Task: estimate the GGA-PBE result for Sn₂ZrPbO₆ in #225.
Answer: effective mass of electrons 0.26 m_e

Task: estimate the GGA-PBEsol result for a two-dimensional (2D) nanosheet of In₄TeSeS₂.
Answer: effective mass of electrons 0.20 m_e

Task: estimate the GGA-PBE result for ZnSnPb₂O₄ in #107 (remark: doubtful).
Answer: effective mass of electrons 0.48 m_e

Q: What does rev-vdW-DF2 give for ordered GeS₀.₁₂₅Se₀.₈₇₅ in #6?
A: The effective mass of electrons is 0.25 m_e.

Q: What does DFT-LDA give for monoclinic NiP₂ (under biaxial strain of +1.6% in the (100) plane, other dimensions fixed) (remark: doubtful: the k-points may have missed a band edge, or a crossing of bands)?
A: The effective mass of electrons is 0.86 m_e.

Task: estimate the GGA-PBE result for Li2CO3 in C2/m.
Answer: effective mass of electrons 1.68 m_e

Q: What does MS2 give for manganite (HMnO₂) (at 16 GPa)?
A: The effective mass of electrons is 1.71 m_e.

Q: What does r²SCAN give for ordered Sn₀.₅Si₀.₅O₂ in #9 (-1% [100] uniaxial strain)?
A: The effective mass of electrons is 0.75 m_e.